DFT results

| crystal | space group | system | functional | absolute Seebeck coefficient S(T = 600 K) at doping level N = 1e+18 cm⁻³ [uV/K] | absolute Seebeck coefficient S(T = 600 K) at doping level N = 1e+19 cm⁻³ [uV/K] | absolute Seebeck coefficient S(T = 600 K) at doping level N = 1e+20 cm⁻³ [uV/K] | absolute Seebeck coefficient S(T = 600 K) at doping level N = 1e+21 cm⁻³ [uV/K] |
|---|---|---|---|---|---|---|---|
| InSeS | P21/c | holes | r2SCAN+SOC | 678 | 480 | 286 | 123 |
| Sn2CaBa3O6 | P-3m1 | n-type conduction | HSE06+SOC | -624 | -427 | -244 | -117 |